Calculated properties

At the r2SCAN level, the 99Ru Mössbauer resonance in CaZr4Ru5 in P4/mmm, tetragonal shows a mean isomer shift against Ru metal of -0.09 mm/s.